First-principles data

r2SCAN gives an As vacancy in the interfacial region of pseudomorphic In₀.₅Ga₀.₅P on GaAs(001) (7.7-Å depth into GaAs relative to interface 1, bonded to 4 Ga atoms) (remark: one site in one model; a metastable level in HSE06; the same calculation in HSE06 missed its lab check) a (+1/0) charge transition level above the VBM of GaAs of 0.48 eV and a (0/-1) charge transition level above the VBM of GaAs of 0.43 eV.

RPBE//rev-vdW-DF2 gives the reaction RhCl(CO)2* → RhCl(CO)* + CO* on Si-terminated MnP-type RhSi(011) (axes b < a < c) precovered with 7.6 Cl per nm² (cell cross-section 1.58 nm^2) (remark: the layer rearranges into a higher form than its reference, and a lower one may exist) a transition-state energy relative to that on the clean surface, both referenced to the gas phase of 2.90 eV.

r2SCAN gives a Ga atom (bonded to 4 O; 2.90 Å from the defect) at an O vacancy (charge +2; the missing O was bonded to 1 Ga and 3 Zn; nearest metals Zn at 2.2 Å, Zn at 2.4 Å, Zn at 2.8 Å, Ga at 2.9 Å and Ga at 3.1 Å) in amorphous Ga-Zn oxide (Ga:Zn = 1:5) (remark: such values missed their lab check; a learned potential made the glass; includes a lasting rearrangement of the glass) a ⁷¹Ga NMR quadrupolar coupling parameter C_Q of -15.4 MHz and an EFG asymmetry parameter η of 0.55.

r²SCAN+rVV10 gives AlN:Zn,Zr (16.7 and 16.7 cat%, respectively), layered hexagonal structure with the layers fixed flat (in-plane cell vectors of the wurtzite phase's (0001) plane scaled by -2% biaxial strain, one special quasi-random Al₃₂Zn₈Zr₈N₄₈ cell) (remark: not checked against measurements) an a lattice parameter of 3.156 Å and a unit-cell dimension along the c axis of 4.808 Å.

RPBE on r²SCAN geometries gives dissolved Pd in Ni3Si (space group Pm-3m) (rich limits set by the pure elements or spontaneous vacancies, ignoring other compounds) (remark: not checked against measurements) an activation energy for interstitial diffusion at equilibrium under Ni-rich conditions, referenced to the most stable site of 4.15 eV and an activation energy for interstitial diffusion at equilibrium under Si-rich conditions, referenced to the most stable site of 4.71 eV.

ωB97M-V/C-PCM//B3LYP-D4 gives the aqueous cleavage of the Ge-Ge bond of GeH3-GeH3 (a cluster model of germanium) by acid hydrolysis with H3O⁺ (extra explicit H2O: 3, etchant: 1 mol/L, pathway: direct, no adduct) (remark: this method missed its lab check; ωB97M-V's barriers for Ge and SiGe are far above those from measured etch rates) an effective activation Gibbs energy at 25 °C (maximum rise above the lowest preceding minimum, reactants included) of 200.8 kJ/mol and a log10 of the per-bond transition state theory rate in s⁻¹ at 25 °C in 1 M etchant of -22.4.

HSE06 on r²SCAN geometries predicts that an In atom (neighbours O at 2.18, 2.22, 2.22, 2.25 and 2.44 Å; H at 1.79 Å; nearest metal Zn at 3.00 Å; 1.79 Å from the defect) at an O vacancy holding one H (charge -1; as H on metal; the missing O was bonded to 3 In; nearest metals In at 2.1 Å, In at 2.6 Å, In at 2.6 Å, Ga at 2.6 Å and Ga at 3.1 Å) in non-crystalline In–Ga–Zn oxide with [In]:[Ga]:[Zn] = 2:1:3 (remark: such values missed their lab check, which had only other elements; a learned potential made the glass; the structure isn't a minimum in HSE06; it may ionize in a larger cell; metals trap two of the electrons, and in HSE06 such forms are almost never as stable as charge +1) has a ¹¹⁵In nuclear quadrupole coupling constant (C_Q) of -323 MHz and an EFG asymmetry parameter η of 0.54.

r2SCAN gives Sr-Sn codoped zincblende AlN with 12.5% and 12.5% of the cations replaced, respectively (fully relaxed Al₃₆Sr₆Sn₆N₄₈ supercell, one special quasi-random structure) (remark: not checked against measurements) a total energy relative to the wurtzite structure of 41.8 meV per formula unit.

HSE06 on r²SCAN geometries gives a Ga atom (bonded to 5 O at 1.89 to 2.06 Å) in non-crystalline In–Ga–Zn oxide with [In]:[Ga]:[Zn] = 2:3:1 (undefected host, quenched structure no. 8) (remark: such values missed their lab check; a learned potential made the glass; the sign means little, as η is near 1) a ⁷¹Ga NMR quadrupolar coupling parameter C_Q of 7.4 MHz.

RPBE on r²SCAN geometries gives gallium diffusing by the vacancy mechanism in tantalum heminitride (space group P3̄1m, no. 162) (on the Ta sublattice, in a pair with one Ta vacancy) (remark: not checked against measurements; activation energies built on it missed their lab check) an activation energy for migration within the (001) plane of 3.65 eV, an upper bound on the barrier to 3D long-range migration, E_m of 3.86 eV and a highest transition-state energy among the impurity hops, referenced to the ground-state impurity–vacancy complex of 3.27 eV.

RPBE on r²SCAN geometries gives platinum at an interstitial site in titanium monosilicide (space group Pnma, no. 62) (remark: not checked against measurements; it pushes an atom of Si off its site) a Pt defect formation energy (reference: elemental bulk Pt) of 2.67 eV.

r2SCAN gives Si at the Σ13 (510) symmetric tilt grain boundary about [001] in fcc Cu (segregation site: most compressed Cu, boundary area per solute atom = 0.98 nm²) (remark: this method missed its lab check) a segregation energy relative to a substitutional site in bulk Cu (negative = favorable segregation) of -0.29 eV.

r²SCAN on HSE06 geometries gives a gold substitutional on silicon in 4H-carborundum (4H polytype, charge +1, spin 1, on the hexagonal site of Si, about Cs symmetry, nucleus: C with 3 Si at 1.86 Å and 1 Au at 2.12 Å, 3.47 Å from the atom with the most spin) (remark: the ground state is unsure) a spin density integrated over the atom's Voronoi cell of 0.372 electrons.

HSE06 gives a rhenium substitutional on aluminum in Al1 In1 P2 (space group P4̄m2, no. 115) (remark: spin-orbit coupling matters here, and is left out; less sure for a partly filled d or f shell) a (1+/0) donor level above the valence band of 0.71 eV, a (1+/0) donor level below the conduction band of 1.56 eV, a (0/1-) acceptor level above the valence band of 1.80 eV and a (0/1-) acceptor level below the conduction band of 0.47 eV.

BEEF-vdW on rev-vdW-DF2 geometries gives an ordered monolayer of the carboxylic acid C11H5F17O2 (R-COOH → RCOO* + H*, R = 1H,1H,2H,2H-perfluorodecyl, H* on a surface anion) on unfunctionalized GaN(101̄0) (grafting density 3.04 molecules/nm², 1 per simulation cell) (remark: not checked against measurements) a monolayer formation energy per molecule from the uncoated substrate and the vapor (negative values favorable) of -4.17 eV.

optB88-vdW//rev-vdW-DF2 predicts that SiH2Cl adsorbed on Ni/Si-terminated NiSi(111) precovered with 6.9 Cl per nm² (1.16 nm² cell) (remark: the same calculation in rev-vdW-DF2 missed its lab check on clean surfaces) has a formation energy relative to SiH₄(g), HCl(g) and H₂(g) of -1.13 eV and an adsorption energy difference from the bare surface (positive if weaker) of 0.70 eV.

r2SCAN predicts that an O atom (bonded to 3 Ga; 3.69 Å from the defect) at interstitial H (charge -1; as a hydroxyl; nearest metals Ga at 2.4 Å, Ga at 2.6 Å, Ga at 2.6 Å, Ga at 2.7 Å and Ga at 2.8 Å) in Ga₂O₃ in the amorphous state (remark: not checked against measurements; a learned potential made the glass; metals trap two of the electrons; includes a lasting rearrangement of the glass; without the cell's charged background, about 0.2 eV higher per unit of positive charge; with the core hole its sign may differ) has an initial-state ΔBE(O 1s) vs. the O mean in the defect-free film of 0.38 eV and an O 1s binding energy shift without final-state effects, relative to the same atom in the absence of the defect of -0.12 eV.

rev-vdW-DF2//r²SCAN+rVV10 gives the ligand transfer F* + SOCl2 → Cl* + SOFCl, which hands Cl to a top Zr atom (originally bonded to 6 F) on β-ZrF4(100) (1.54 nm² cell) (remark: r2SCAN+rVV10 missed its lab check on barriers; a higher saddle may lie on the way; a lower path may exist) an activation energy from the adsorbed state of 1.00 eV, an energy of the transition state relative to the isolated reactants of 0.23 eV, a reverse reaction barrier with the products still adsorbed of 0.22 eV and an overall barrier including desorption (largest rise from any state to a later one) of 1.06 eV.

RPBE//rev-vdW-DF2 gives the reaction Al(C2H5)3(g) + NiCp(NO)(g) → NiAl(s) + 5 C2H4(g) + CO(g) + 1/2 N2(g) (remark: this method missed its lab check, putting depositions too far uphill) an electronic energy of reaction of -0.18 eV, a reaction free energy ΔG(T = 200 °C, p_i = 1 bar for each gas) of -3.64 eV, a reaction free energy ΔG(T = 300 °C, p_i = 1 bar for each gas) of -4.30 eV and a reaction free energy ΔG(T = 400 °C, p_i = 1 bar for each gas) of -4.94 eV.

rev-vdW-DF2 gives the band of the antisymmetric Hf-N stretch of NH2 bonded to Hf (mixed with the torsion of NH2 bonded to Al; wag of NH2 bonded to Al; one mode per cell) at the reacting site after the step N-H* + N-Hf(NH2)3* → (N)2Hf(NH2)2* + NH3 (earlier: HfCl4 binds at N-H and loses Cl as HCl, then NH3 replaces the grafted group's Cl with NH2, releasing HCl (three times)) on AlN(10-10), with one NH2 on each top Al and one H on each top N (0.9 nm² cell) (remark: not checked against measurements; the product may have lower forms) an out-of-plane IR intensity per cell of 0.4 km/mol.

HSE06 predicts that the complex formed by an aluminum vacancy and a zinc substitutional on aluminum in α-aluminium oxide (charge -2, spin 1, about C1 symmetry, nucleus: O with 3 Al at 1.87 to 1.93 Å, with the most spin) has a smallest-magnitude principal value of the ¹⁷O hyperfine tensor of 35.4 MHz, an intermediate-magnitude principal value of the ¹⁷O hyperfine tensor of 35.6 MHz, a ¹⁷O HFC principal value A_ii (greatest in magnitude) of -148 MHz and an A_iso^core(¹⁷O) of 51.3 MHz.

HSE06 ΔSCF on r²SCAN+rVV10 geometries predicts that a C atom (in C8H19O3Ti; bonded to 3 H and C; one of 6 alike) of the adsorbed product of the step O-Ti(OtBu)3* + H2O → O-Ti(OH)(OtBu)2* + tBuOH (earlier: Ti(OtBu)4 binds at O-H and loses OtBu as tBuOH) on hydroxylated anatase TiO₂(001) surface (4.7 terminal OH/nm²) (0.78 nm⁻² coverage) (remark: not checked against measurements; the real surface's full reconstruction is left out; the product may have lower forms) has a core-level C 1s binding-energy shift (relative to C bonded to 3 H and C in gaseous Ti(OtBu)4) of 0.08 eV.

r²SCAN ΔSCF on r²SCAN+rVV10 geometries predicts that a surface Hf atom (bonded to 3 O, 4 F and H; 2.2 Å below the adsorbate-free surface's top heavy atom) beside intact adsorbed ZnEt2 on fluorinated m-HfO₂(1̄11) slab with 18.3 F atoms per nm² of surface (0.76 nm⁻² coverage) (remark: its lab check passed, but had no case like this; the surface is metastable, as it has a lower form; a bond of the surface opens; less sure, as electrons probably drifted into a level that the hole pulls down; less sure for a transition metal in a compound) has a Hf 4f7/2 BE shift from the substrate signal of 0.65 eV and a final-state term of ΔE_B(Hf 4f7/2) relative to the substrate peak of -0.05 eV.

PBEsol ΔSCF on HSE06 geometries predicts that a Si atom (bonded to 4 Si at 2.35 to 2.37 Å; 2.4 Å from the defect's centre; 2.0 Å into the Si0.75Ge0.25 from the interface) at a Si vacancy (charge -1; spin moment 1 μB; 3.4 Å into the Si0.75Ge0.25 from the interface) in a stack of SiO2 on Si0.75Ge0.25(001) strained to Si (remark: atoms' shifts narrowly missed their lab check; one small model of the interface; the alloy is an ordered stand-in; atoms move off their sites; a bond of the stack has broken; the defect has rebonded away from its first site; the frozen core made Si's shifts 12% too large in test molecules) has an initial-state contribution to the Si 2p core-level shift relative to the same atom without the defect of -0.43 eV and a core-hole screening contribution to the Si 2p shift with respect to the same atom in the absence of the defect of 0.00 eV.

TASK on r²SCAN geometries gives Zn-substituted GaAlAs₂ (P-4m2, 6.25% of Ga atoms replaced, dopant density 6.8×10²⁰ cm⁻³) (ordered alloy, neutral dopants in a periodic supercell, undoped r2SCAN lattice parameters, without SOC) (remark: not checked against measurements) a ΔE of the lowest split CBM level (doped minus undoped) of 0.043 eV, a spectral weight of the lowest level of the split conduction band edge of 50 %, an energy shift on doping of the second-lowest component of the split conduction band minimum of 0.094 eV and a spectral weight of the second-lowest level of the split conduction band edge of 37 %.

HSE06 predicts that a magnesium substitutional on titanium in rhombohedral barium titanium oxide (space group R3m, no. 160) (each chemical potential set to the energy per atom of the pure element) (remark: a hybrid suits this metal reservoir poorly; not checked against measurements) has a defect formation enthalpy with the Fermi energy at midgap of 3.72 eV, a defect charge state q (E_F at midgap) of -2 e, a ΔE_f(q = +1) with the Fermi energy at the VBM of 5.56 eV, a ΔE_f(q = 0) with the Fermi energy at the VBM of 6.09 eV and a ΔE_f(q = -2) with the Fermi energy at the VBM of 7.88 eV.

ωB97M-V//r²SCAN+rVV10 predicts that the reaction O-ZnMe* + O3 → O-Zn(OOOMe)* (oxidant's insertion; following O-H* + ZnMe2 → O-ZnMe* + CH4; the grafted Zn is bonded to one O of the surface) on α-cristobalite SiO₂(101) terminated by 4.9 non-geminal single silanol groups per nm² (periodic surface cell, 1.63 nm²) (remark: not checked against measurements; a spin crossing wasn't calculated; its electronic state is in doubt; one determinant describes ozone poorly; the surface has already gained unpaired spins) has an activation energy from the adsorbed state of 0.19 eV and an effective energy barrier (largest climb from any state to any later state on the path) of 0.19 eV.

r2SCAN gives a vacancy of O in wurtzite BeO (space group P63mc) (net spin 1 μB at charge -3 and 0 μB at charge -4, in a metastable form at charge -3) (remark: one charge is never the lowest (negative U); the same atoms are lower as another defect; an unsure charge correction; such energies were too low in their lab check) a vertical photoionization energy for electron emission from charge state -4 of 2.46 eV and an E_em^vert (h⁺ capture, initial q = -4) of 6.10 eV.

r²SCAN+rVV10 gives the reaction N-H* + N-Zr(C5H5)(NMe2)2* → (N)2Zr(C5H5)(NMe2)* + HNMe2 (later ligand exchange; following N-H* + ZrCp(NMe2)3 → N-Zr(C5H5)(NMe2)2* + HNMe2; the grafted Zr is bonded to one NH of the surface) on β-Si3N4(0001) with 6.0 NH2 and 6.0 NH per nm² (1.50 nm² cell) (remark: this method missed its lab check on barriers; may be largely strain) an activation energy of 0.77 eV and an E(TS) − E(adsorbed products) of 0.82 eV.

r²SCAN on HSE06 geometries gives a sulfur substitutional on oxygen in α-quartz germanium oxide (charge +1, spin 1/2, about C1 symmetry, nucleus: O with 2 Ge at 1.74 to 1.75 Å, 3.39 Å from the atom with the most spin) (remark: a lower, rearranged state exists; in a test radical the isotropic part was over 25% off the all-electron value) a ¹⁷O A_iso of -5.45 MHz and a ¹⁷O dipolar hyperfine coupling T (A∥ = a_iso + 2T) of -2.35 MHz.

LAK on r²SCAN geometries predicts that a Ga atom (bonded to 4 O; 3.14 Å from the defect) at interstitial H (charge -1; as H on metal; nearest metals Zn at 1.7 Å, Zn at 1.8 Å, Ga at 3.0 Å, Ga at 3.1 Å and Ga at 3.1 Å) in amorphous ternary oxide containing gallium and zinc in a mole ratio of 1 to 1 (remark: such values missed their lab check; a learned potential made the glass; usually not the lowest form at this charge; the sign means little, as η is near 1) has a ⁷¹Ga NMR quadrupolar coupling parameter C_Q of -18.8 MHz.

r²SCAN+rVV10 predicts that Ti-substituted Pbca HfO₂ (antipolar orthorhombic), Ti/(all cations) = 12.5% (0% biaxial strain relative to the polar phase's (001) plane, lowest-energy orientation for this phase, one Hf₂₈Ti₄O₆₄ SQS cell) (remark: not checked against measurements) has an energy relative to the polar orthorhombic Pca2_1 film of -12.5 meV per formula unit.